Calculated properties

1. a free-standing (001) film of 6 cation layers cut from tetragonal (P42/nmc) ZrO2, indexed on a 3.6 × 3.6 × 5.2 Å cell, 2×1 cell, bare: r2SCAN on r2SCAN+rVV10 geometries (remark: not checked against measurements) γ_surf (mean of both faces) 1.38 J/m^2, relative energy ΔE referenced to monoclinic P21/c bulk 451.6 meV per cation, energy of the parent bulk crystal relative to the bulk monoclinic (P21/c) phase 79.8 meV per cation, absolute vacuum-level difference between the two surfaces 0.00 eV